Simulation summary

* monoclinic palladium diphosphide (PdP$_{2}$) in C2/c, (001) slab, film 12.4 angstroms in thickness: DFT-PBE (remark: doubtful: it includes the strain energy of another functional's geometry) γ$_{surf}$ 1.44 J m⁻²
* trigonal ZrHf$_{2}$C$_{3}$ in P$\bar{3}$m1, substitutional chlorine on the carbon site (ClC) (next to 3 Hf and 3 Zr), 1 out of 12: DFT-PBEsol substitutional energy 0.24 eV
* CrNaSe$_{2}$, (11$\bar{2}$0) thin film, slab thickness of about 8 Å, indexed in the ordered cell, Na atoms nearest the surface replaced with Hg: PBEsol+U net magnetic moment μ 0.62 μB/atom
* Cu2SnS3 in Cc, Hg substituting for Cu (site 2 of 2), 8.33% Hg: DFT-PBE cell length a 6.767 Å, b-axis length 11.70 Å, cell parameter along the c axis 6.827 Å, ⟨d$_{NN}$⟩ (dopant site, 4-fold coordination) 2.592 Å, ΔV/V (per-atom volumes) 2.979 %
* Ni2Cu5 in C2/m, (100) surface, 8.2 Å film: WC electronic DOS in a window of about ±0.2 eV centered on the Fermi energy 0.698 states/eV per atom
* hexagonal lanthanum trichloride: DFT-PBE ΔH$_{f}$ -2.47 eV per atom; vs observed: formation enthalpy -1071 kJ/mol (hexagonal)
* monoclinic PtSnS$_{2}$Se$_{2}$ in C2/m: DFT (r2SCAN) (remark: doubtful: it includes the strain energy of another functional's geometry) ΔH$_{f}$ -0.47 eV per atom
* MnFePBr in Pmm2: rVV10 atomic volume 18.6 A^3/atom